r²SCAN gives a La_Hf-Sn_Hf pair in baddeleyite-type HfO₂ (q = -1) (remark: such values missed their lab check) an O 1s XPS binding energy shift from the pristine host (initial-state approximation, one atom 0.9 Å away from the defect center) of -0.33 eV, an O 1s XPS binding energy shift from the pristine host (initial-state approximation, one atom 2.2 Å away from the defect center) of -0.01 eV, an O 1s XPS binding energy shift from the pristine host (initial-state approximation, one atom 2.3 Å away from the defect center) of 0.04 eV, an O 1s XPS binding energy shift from the pristine host (initial-state approximation, one atom 2.6 Å away from the defect center) of -0.36 eV, an initial-state O 1s core-level binding-energy shift relative to the perfect crystal (single atom 3.1 Å from the defect center, lower value of the 2 inequivalent sites at that distance) of -0.31 eV and an initial-state O 1s core-level shift (CLS, binding-energy scale) from pristine bulk for one atom in the shell 3.1 Å from the defect center, higher in value of the shell's 2 site classes of -0.03 eV.